| Formula | Symmetry | System | Theory | Result |
|---|---|---|---|---|
| trigonal Cd6S2SeTe3 | No. 156 | uniaxial [0001] strain of -1% | SOGGA11-X | theoretical direct band gap 2.546 eV |
| tetragonal Ti2FeIr2PdTl2 | No. 115 | using the Ti2FeIr2PdAl2 cell parameters | hybrid DFT (HSE06) | theoretical band-gap energy 0.00 eV |
| trigonal Sr3PbTi2O9 | No. 164 | using the Sr3PbSn2O9 cell parameters | DFT (LDA) | theoretical band-gap energy 1.69 eV |
| orthorhombic Cd3ZnSTeSe2 | No. 38 | - | PET-OMAD-S (machine-learned potential) | bulk modulus K 50 GPa |
| rhombohedral In4C3 | No. 166 | - | SevenNet-0 (machine-learned potential) | bulk modulus K 134 GPa |
| trigonal TiZr3SSe7 | No. 156 | (0001) in-plane biaxial strain of +2.4% | HSE06+D3 | perpendicular strain ε⊥ along the (0001) normal -0.911 % |
| trigonal Cd5PbS3Se3 | No. 156 | - | SevenNet-l3i5 (machine-learned potential) | formation energy -0.58 eV atom⁻¹ |
| trigonal BaSrAl4O8 | No. 162 | - | SevenNet-l3i5 (machine-learned potential) | Hill shear modulus 46.58 GPa; Hill-averaged Young's modulus 119.7 GPa; elastic stiffness coefficient c11 180.2 GPa; elastic stiffness coefficient c12 86.30 GPa; elastic stiffness coefficient c13 45.57 GPa; elastic stiffness coefficient c33 136.8 GPa |
| orthorhombic TiRu6Al | No. 25 | - | vdW-DF-C09 | cell volume per atom 13.8 Å3/atom |
| tetragonal ZrGe2 | No. 139 | - | RPA@r²SCAN | formation energy -0.31 eV atom⁻¹ |
| hexagonal Ga2CuAgO4 | No. 187 | - | B3PW91 | theoretical band-gap energy 2.06 eV |
| monoclinic Fe3Au5CoNi | No. 6 | using the Fe3Pt5CoNi cell parameters | TM | near-Fermi-level density of states (DOS, window half-width ≈ 0.2 eV) 0.711 states/eV per atom; spin polarization near the Fermi level -66.62 %; maximum atom-resolved spin moment 2.853 Bohr magnetons |